Computed values

| Crystal | Case | Method | Remark | Result |
|---|---|---|---|---|
| Hf0.5Zr0.5O2 in the tetragonal P42/nmc phase with 6.25% cerium substitution on the cation sublattice | -1% biaxial strain relative to the polar phase's (001) plane, lowest-energy orientation for this phase, one Hf15Zr15Ce2O64 SQS cell | DFT (PBEsol) | the same calculation in r2SCAN+rVV10 missed its lab check | direction-averaged clamped-strain static permittivity 53.7; ε⊥ at constant strain (4-fold axis in-plane) 72.7; lowest principal low-frequency permittivity at constant strain, electronic plus ionic 20.4; intermediate principal value of the clamped static dielectric tensor 67.1; highest principal static relative permittivity at constant strain 73.6 |
| boron solute at the Σ3[1-10](111) symmetrical tilt grain boundary in body-centered cubic tungsten | lowest-energy interstitial site, one solute atom per 0.70 nm² | r2SCAN meta-GGA | this method missed its lab check | energy change on moving the solute from an interstitial site in bulk W to the segregation site -3.57 eV |
| adsorbed CHC on the (111) surface of iridium | supercell area of 1.03 nm² | RPBE//rev-vdW-DF2 | - | average formation energy per adsorbate with respect to CH4 and H2 gases, 1.0 adsorbates/nm² 3.21 eV; average formation energy per adsorbate with respect to CH4 and H2 gases, 1.9 adsorbates/nm² 3.30 eV; average formation energy per adsorbate with respect to CH4 and H2 gases, 2.9 adsorbates/nm² 3.36 eV; average formation energy per adsorbate with respect to CH4 and H2 gases, 3.9 adsorbates/nm² 3.41 eV |
| the reaction Si2* → 2 Si* on Ni-terminated δ-Ni2Si(100) (axes b < a < c) | - | RPBE//rev-vdW-DF2 | the saddle has no imaginary mode on a rigid slab | Ea from the adsorbed reactant 0.43 eV |
| gas-phase reaction Si(CH3)3(N(CH3)2) → Si(CH3)3(NCH3) + CH3 | - | a collision-limit estimate on ωB97M(2)//PBE0-D3(BJ) with Lindemann falloff | not checked against measurements | decadic logarithm of the maximum rate coefficient in s⁻¹ at 300 °C in 100 Pa of N2 -12.9 |
| amorphous InGaZnO_x (In/Ga/Zn molar ratio 1/1/2) | Ga atom (bonded to 4 O; 3.79 Å from the defect) at an O vacancy (charge +2; the missing O was bonded to 1 In, 1 Ga and 2 Zn; nearest metals Zn at 2.4 Å, In at 2.5 Å, Zn at 2.7 Å, Zn at 2.9 Å and Ga at 3.0 Å) | r2SCAN meta-GGA | not checked against measurements; a learned potential made the glass; includes a lasting rearrangement of the glass; without the cell's charged background, about 0.2 eV higher per unit of positive charge; with the core hole its sign may differ | initial-state Ga 1s core-level binding energy shift relative to the Ga average in the defect-free film -0.17 eV; initial-state Ga 1s core-level shift (CLS) from the same atom's binding energy in the pristine structure -0.09 eV |
| bilayer of H-MoSTe (S-Mo-Te from the bottom) on MoSe2 in AbA BcB stacking | stacking sequence read from the bottom up, capital letters denote anions, lattice-matched by strain | rev-vdW-DF2 | not checked against measurements | absolute VBM position (referenced to the vacuum above) -3.922 eV; conduction band edge with respect to the vacuum level above the slab -3.532 eV |
| solid Y(C2H12B2N)3(thf) (C2H12B2N has SMILES [BH3-][N+]([BH3-])(C)C) | molecular crystal, space group Pca21, 8 formula units per primitive cell | rev-vdW-DF2 | - | density 1.128 g/cm^3; minimum lattice parameter, min(a, b, c) 10.226 angstrom; second-largest lattice constant 20.276 angstrom; greatest of the three unit-cell edge lengths 21.379 angstrom |
| a-InGaZnO4 at a low density of 4.75 g/cm³ | O atom (bonded to 1 In, 1 Ga and 1 Zn; 3.41 Å from the defect) at an O vacancy holding one H (charge -1; as H on metal; the missing O was bonded to 2 In and 1 Ga; nearest metals Ga at 1.6 Å, In at 2.3 Å, Ga at 3.3 Å, In at 3.6 Å and In at 3.7 Å) | r2SCAN meta-GGA | not checked against measurements; a learned potential made the glass; metals trap two of the electrons, and in HSE06 such forms are almost never as stable as charge +1; without the cell's charged background, about 0.2 eV higher per unit of positive charge; with the core hole its sign may differ | initial-state O 1s core-level binding energy shift relative to the O average in the defect-free film -0.26 eV; initial-state O 1s core-level shift (CLS) from the same atom's binding energy in the pristine structure -0.62 eV |
| adsorbed Si2Cl6 on hydroxylated hexagonal-phase La2O3(0001) with a hydroxyl density of 10.0 OH nm⁻² | non-dissociative adsorption, θ = 0.83 nm⁻² | r²SCAN+rVV10 | one of several forms of this termination; the surface is metastable, as it has a lower form; at best metastable, as a reacted form is lower in r2SCAN+rVV10; a bond of the surface opens | sum of the net atomic Bader charges over the adsorbate -0.06 e; ΔE_vac on adsorption 1.56 eV |
| amorphous Si3N4 surface with 4.3 NH2 nm⁻² and 4.3 NH nm⁻² | reaction Ru(tmm)(CO)3 → Ru(tmm)(CO)2* + CO (Ru(tmm)(CO)3 = tricarbonyl(trimethylenemethane)ruthenium) at a full inhibitor layer of benzotriazole (bound by benzotriazole + NH2* → C6H4N3* + NH3; 3.4 per nm²), less one molecule per cell,, surface cell area 1.16 nm² | r²SCAN+rVV10 | an unconfirmed saddle; one patch of a glass that a learned potential made; the slab has a lower form | dTS(Ru–N), reacting atoms 3.00 angstrom; dTS(Ru–C), reacting atoms 2.90 angstrom |
| Si–O bond cleavage in Si(OSiH3)2(OH)-OSiH3 (SiO2 cluster model) by HF with HCl in aqueous solution | 3 extra explicit H2O, [preassociated etchant] = 1 M, associative mechanism | ωB97M-V/SMD//B3LYP-D4 | this method missed its lab check; a structure keeps a stray imaginary mode | third-step (H transfer) transition-state electronic energy relative to the reactants at infinite separation -25.7 kJ/mol |